DFT results

CdI2-type titanium ditelluride, +1.5% shear strain between [1-100] and [0001]
functional: r2SCAN+D3(BJ)
electronic density of states near the Fermi level (within about 0.2 eV): 0.427 states/eV per atom
Fermi-surface average of vF: 4.000 10⁵ m/s
strain energy per atom: 0.301 meV per atom
shear stress τ: 0.244 GPa

Ge4Si3C (P3m1)
functional: LDA
electronic density of states near the Fermi level (within about 0.2 eV): 0.086 states/eV per atom